Calculated properties

| Formula | Symmetry | Theory | Result |
|---|---|---|---|
| trigonal Ca2RhC2 | P-3m1, No. 164 | r2SCAN | 11 component of the elastic stiffness tensor in Voigt notation 99.1 GPa; 12 component of the elastic stiffness tensor in Voigt notation 47.0 GPa; 13 component of the elastic stiffness tensor in Voigt notation 29.7 GPa; 33 component of the elastic stiffness tensor in Voigt notation 376 GPa; 44 component of the elastic stiffness tensor in Voigt notation 12.7 GPa; 14 component of the elastic stiffness tensor in Voigt notation -6.6 GPa |
| monoclinic Zn2CoTa2O8 | C2/c, No. 15 | r²SCAN+U | 46 component of the elastic stiffness tensor in Voigt notation -0.3 GPa |
| monoclinic Sc2RhSi2 | C2/m, No. 12 | r2SCAN | 11 component of the elastic stiffness tensor in Voigt notation 220 GPa; 12 component of the elastic stiffness tensor in Voigt notation 93.1 GPa; 13 component of the elastic stiffness tensor in Voigt notation 68.1 GPa; 22 component of the elastic stiffness tensor in Voigt notation 222 GPa; 23 component of the elastic stiffness tensor in Voigt notation 86.1 GPa; 33 component of the elastic stiffness tensor in Voigt notation 233 GPa |
| tetragonal MoMn2GeN | P4/mbm, No. 127 | r2SCAN | 11 component of the elastic stiffness tensor in Voigt notation 238 GPa; 12 component of the elastic stiffness tensor in Voigt notation 58.4 GPa; 13 component of the elastic stiffness tensor in Voigt notation 109 GPa; 33 component of the elastic stiffness tensor in Voigt notation 357 GPa; 44 component of the elastic stiffness tensor in Voigt notation 61.9 GPa; 66 component of the elastic stiffness tensor in Voigt notation 61.7 GPa |
| cubic Y3MgO | Pm-3m, No. 221 | r2SCAN | 11 component of the elastic stiffness tensor in Voigt notation 132 GPa; 12 component of the elastic stiffness tensor in Voigt notation 45.1 GPa; 44 component of the elastic stiffness tensor in Voigt notation 59.8 GPa |
| K2PbCu(NO2)6 | Fmmm | r2SCAN | 44 component of the elastic stiffness tensor in Voigt notation 6.1 GPa; 55 component of the elastic stiffness tensor in Voigt notation 4.7 GPa; 66 component of the elastic stiffness tensor in Voigt notation 9.2 GPa |
| monoclinic V3Ni4As4 | Pm, No. 6 | r2SCAN | 11 component of the elastic stiffness tensor in Voigt notation 195 GPa; 12 component of the elastic stiffness tensor in Voigt notation 93.1 GPa; 13 component of the elastic stiffness tensor in Voigt notation 85.5 GPa; 22 component of the elastic stiffness tensor in Voigt notation 224 GPa; 23 component of the elastic stiffness tensor in Voigt notation 99.6 GPa; 33 component of the elastic stiffness tensor in Voigt notation 283 GPa |
| AgPd2O4 | Fd-3m | r2SCAN | 11 component of the elastic stiffness tensor in Voigt notation 158 GPa; 12 component of the elastic stiffness tensor in Voigt notation 147 GPa; 44 component of the elastic stiffness tensor in Voigt notation 24.2 GPa |
| monoclinic C6H14ClNO6 | P21, No. 4 | r²SCAN+rVV10 | 46 component of the elastic stiffness tensor in Voigt notation -0.4 GPa |
| monoclinic Mn2V3O8 | C2/m, No. 12 | r²SCAN+U | 46 component of the elastic stiffness tensor in Voigt notation -19.2 GPa |
| Fe2Pt9Au | P4/mmm | r2SCAN | 11 component of the elastic stiffness tensor in Voigt notation 315 GPa; 12 component of the elastic stiffness tensor in Voigt notation 211 GPa; 13 component of the elastic stiffness tensor in Voigt notation 203 GPa; 33 component of the elastic stiffness tensor in Voigt notation 310 GPa; 44 component of the elastic stiffness tensor in Voigt notation 80.7 GPa; 66 component of the elastic stiffness tensor in Voigt notation 109 GPa |
| triclinic CuMnO3 | P-1, No. 2 | r²SCAN+U | 44 component of the elastic stiffness tensor in Voigt notation 56.7 GPa; 55 component of the elastic stiffness tensor in Voigt notation 82.6 GPa; 66 component of the elastic stiffness tensor in Voigt notation 98.0 GPa; 14 component of the elastic stiffness tensor in Voigt notation 8.1 GPa; 15 component of the elastic stiffness tensor in Voigt notation -8.3 GPa; 16 component of the elastic stiffness tensor in Voigt notation 26.2 GPa |